Q: What does r²SCAN give for Sc5CSe5 [C2/m, #12]?
A: The hyperbolic spectral bandwidth Δ(ħω) is 0.04 eV and the absorptive part ε2 of the interband dielectric function averaged from 800 to 2500 nm is 1.3.

Task: estimate the r²SCAN result for SrAu5Sb2 [Immm].
Answer: hyperbolic spectral bandwidth Δ(ħω) 0.00 eV and absorptive part ε2 of the interband dielectric function averaged from 800 to 2500 nm 29

Q: What does r²SCAN give for YPt2Al [P63/mmc, #194]?
A: The hyperbolic spectral bandwidth Δ(ħω) is 0.00 eV and the absorptive part ε2 of the interband dielectric function averaged from 800 to 2500 nm is 39.

Task: estimate the r²SCAN result for V4CuAuC2 [P-6m2, #187].
Answer: hyperbolic spectral bandwidth Δ(ħω) 0.00 eV and absorptive part ε2 of the interband dielectric function averaged from 800 to 2500 nm 39

Task: estimate the r²SCAN result for BaSr2In6 [P6/mmm].
Answer: hyperbolic spectral bandwidth Δ(ħω) 0.00 eV and absorptive part ε2 of the interband dielectric function averaged from 800 to 2500 nm 16

Q: What does r²SCAN give for Mg2Pt8As [P4/mmm, #123]?
A: The hyperbolic spectral bandwidth Δ(ħω) is 0.00 eV and the absorptive part ε2 of the interband dielectric function averaged from 800 to 2500 nm is 40.

Q: What does r²SCAN give for Sc2Hf2Ag [I4/mmm]?
A: The hyperbolic spectral bandwidth Δ(ħω) is 0.00 eV and the absorptive part ε2 of the interband dielectric function averaged from 800 to 2500 nm is 43.

Q: What does r²SCAN give for RuCu5Zn6 [Immm, #71]?
A: The hyperbolic spectral bandwidth Δ(ħω) is 0.00 eV and the absorptive part ε2 of the interband dielectric function averaged from 800 to 2500 nm is 53.

Task: estimate the r²SCAN result for La2Mg4RhAg [Amm2].
Answer: hyperbolic spectral bandwidth Δ(ħω) 0.00 eV and absorptive part ε2 of the interband dielectric function averaged from 800 to 2500 nm 36

Q: What does r²SCAN give for Sr3Ni3Ga8 [Immm, #71]?
A: The hyperbolic spectral bandwidth Δ(ħω) is 0.00 eV and the absorptive part ε2 of the interband dielectric function averaged from 800 to 2500 nm is 35.

Task: estimate the r²SCAN result for LaRh [Pnma, #62].
Answer: hyperbolic spectral bandwidth Δ(ħω) 0.00 eV and absorptive part ε2 of the interband dielectric function averaged from 800 to 2500 nm 39

Q: What does r²SCAN give for AgAl [Pmmn]?
A: The hyperbolic spectral bandwidth Δ(ħω) is 0.00 eV and the absorptive part ε2 of the interband dielectric function averaged from 800 to 2500 nm is 45.